First-principles data

monoclinic Y-Sc-Pt compound YScPt2 (space group P21/m, no. 11), substitutional Ag impurity at the Pt site (10-fold site), 1 in 16 by r²SCAN -> density of electronic states g(E) within roughly 0.4 eV on either side of the Fermi level 0.511 states/eV per atom
monoclinic Ca-Pd-In compound Ca4PdIn(001) surface (space group C2/c, no. 15), 11.2 Å film by HSE06 -> vacuum work function 2.94 eV
orthorhombic PtGeS(100) surface (space group Pca21, no. 29), 11.7 Å film by HSE06 -> IP 5.17 eV
CrIr2Rh (space group I-4m2) by r²SCAN -> density of electronic states g(E) within roughly 0.4 eV on either side of the Fermi level 0.913 states/eV per atom, spin polarisation in the vicinity of the Fermi level 16.84 %, maximum site-projected spin moment 2.311 Bohr magnetons
tetragonal Gd-Cu-Ga compound GdCuGa3(100) surface (space group I4mm, no. 107), 8.2 Å film by GGA-PBEsol -> vacuum work function 4.17 eV
orthorhombic Ga2BaSe2Te2 (space group Cccm, no. 66), neutral Te-on-Ga antisite, 42-atom cell, from the pure elements by GGA-PBEsol (remark: doubtful) -> defect formation enthalpy ΔHf 2.61 eV
NaICl2 (space group R-3m), neutral I-on-Na antisite, 28-atom cell by r²SCAN -> average outward relaxation of the first-neighbor shell around the defect 0.500 Å, largest atomic shift in the host crystal 0.879 Å
monoclinic magnesium mercury selenide (MgHg2Se3) (space group Cm, no. 8) by GGA-PBEsol -> V/N 28.0 Å3/atom
Nb2RuIr3 (space group P2/m) by r²SCAN -> density of electronic states g(E) within roughly 0.4 eV on either side of the Fermi level 0.485 states/eV per atom
monoclinic Gd2SCl4(001) surface (space group C2/c, no. 15), 3.4 Å film by r²SCAN -> E_surf 0.45 J m⁻²
Mg-La compound Mg8La, (110)-oriented slab, about 14 Å thick ({100} on the underlying cubic axes), with Cd for the outermost Mg by r²SCAN -> vacuum work function 3.77 eV
Ir-Sn compound Ir3Sn4, (10-11)-oriented slab, about 7 Å thick by GGA-PBEsol -> lattice parameter a 4.159 Å, b lattice parameter 18.95 Å, nearest-neighbor distance averaged over all atoms 2.656 Å, thickness t measured between outermost atomic centres 5.361 Å